{"formula": "monoclinic HfO2", "sg": "P21/c", "case": "Au on Hf's site, net spin 0 μB at charge -3 and 1 μB at charge -4", "xc": "r2SCAN", "remark": "it has rearranged away from the named sites; one charge is never the lowest (negative U); from an extrapolated curve; such values missed their lab check", "E(q = -4, R_eq of q = -3) − E(q = -4, R_eq of q = -4) [eV]": 1.41, "Huang–Rhys factor in charge state -4, starting from the geometry of charge state -3": 69}